r²SCAN ΔSCF on r²SCAN+rVV10 geometries gives a Cl atom (bonded to 2 Hf of the surface) of reacted TaCl5 (split into Cl4Ta (on Hf and O) and Cl (on Hf)) on bare m-HfO₂(001) surface (adsorbed at an areal density of 0.95/nm²) (remark: its lab check passed, but had no case like this; the surface is metastable, as it has a lower form; other products may be lower) a Cl 2p3/2 BE (vs. E_vac of the adsorbate-free surface, one-point calibration to experiment) of 204.34 eV.
r²SCAN ΔSCF on r²SCAN+rVV10 geometries gives a Cl atom (in Cl3Ti; bonded to Ti) of the adsorbed product of the step TiCl3* → TiCl2* + Cl* (earlier: TiCl4 dissociates at its bond to Cl) on bare monoclinic ZrO2(-111) (coverage 0.75 per nm²) (remark: its lab check passed, but had no case like this; the product may have lower forms) a Cl 2p3/2 BE (vs. E_vac of the adsorbate-free surface, one-point calibration to experiment) of 203.78 eV.